Computed values

## Ni2Ga2Al (P-3m1, #164), +1% biaxial strain in the (0001) plane
optB86b-vdW results
remark: doubtful
energy relative to the unstrained cell: 2.290 meV/atom

## Be2SSe (P-4m2, #115), +0.8% uniaxial strain along [110]
PBEsol+D3(BJ) results
energy relative to the unstrained cell: 0.309 meV/atom
uniaxial stress, positive in tension: 0.902 GPa

## Mg3HgTe4 (P-43m), +3% uniaxial strain along [001], other dimensions held
r²SCAN+D3(BJ) results
energy relative to the unstrained cell: 4.588 meV/atom
uniaxial stress, positive in tension: 1.482 GPa

## Mn2B (I4/mcm, #140), -1% biaxial strain in the (100) plane
MACE-MPA-0 (machine-learned potential) results
energy relative to the unstrained cell: 2.739 meV/atom
mean in-plane stress, positive in tension: -5.062 GPa

## epsilon-Co3N, -0.75% uniaxial strain along [0001]
MACE-MPA-0 (machine-learned potential) results
energy relative to the unstrained cell: 0.374 meV/atom
uniaxial stress, positive in tension: -1.706 GPa

## CdN6 (C2), -2.4% uniaxial strain along [100]
DFT (r2SCAN) results
energy relative to the unstrained cell: 0.801 meV/atom
uniaxial stress, positive in tension: -0.718 GPa

## Ga2AlBP4 (P3m1, #156), +3% biaxial strain in the (10-10) plane
DFT-PBEsol results
energy relative to the unstrained cell: 20.80 meV/atom
mean in-plane stress, positive in tension: 5.914 GPa

## half-Heusler TiCoSb (F-43m), -3% uniaxial strain along [110], other dimensions held
rSCAN results
energy relative to the unstrained cell: 13.25 meV/atom
uniaxial stress, positive in tension: -8.533 GPa

## CaSnS2 (P4/mmm), +3% biaxial strain in the (001) plane, other dimensions held
optB88-vdW results
energy relative to the unstrained cell: 18.64 meV/atom
mean in-plane stress, positive in tension: 3.805 GPa

## Mg2SiO4 (P-3m1, #164), +3.6% uniaxial strain along [11-20], other dimensions held
DFT-PBEsol results
energy relative to the unstrained cell: 6.676 meV/atom
uniaxial stress, positive in tension: 5.347 GPa

## SnPb2O4 (P1, #1), +4.5% biaxial strain in the (001) plane
rVV10 results
energy relative to the unstrained cell: 18.98 meV/atom
mean in-plane stress, positive in tension: 3.622 GPa

## pyrite-type ZnO2, +2% biaxial strain in the (001) plane
DFT (r2SCAN) results
energy relative to the unstrained cell: 5.870 meV/atom
mean in-plane stress, positive in tension: 4.651 GPa

## Ga2PAs (P3m1, #156), +3.38% shear strain between [11-20] and [1-100]
MACE-MPA-0+D3(BJ) (machine-learned potential) results
energy relative to the unstrained cell: 2.771 meV/atom
shear stress: 1.210 GPa

## Hf2GeN4 (I-42d, #122), +2.4% uniaxial strain along [001], other dimensions held
DFT-PBEsol results
energy relative to the unstrained cell: 6.137 meV/atom
uniaxial stress, positive in tension: 6.252 GPa

## HgZn2Te3 (P3m1, #156), +3.6% shear strain between [1-100] and [11-20]
DFT-PBEsol results
energy relative to the unstrained cell: 2.592 meV/atom
shear stress: 0.765 GPa

## SnGe7C2 (I-4m2, #119), -1% biaxial strain in the (100) plane
DFT (LDA) results
energy relative to the unstrained cell: 0.553 meV/atom
mean in-plane stress, positive in tension: -0.557 GPa